{"compound": "GaInS₂", "space_group": "Pmn2₁, no. 31", "method": "hybrid DFT (HSE06)", "theoretical band gap E_g [eV]": 2.20}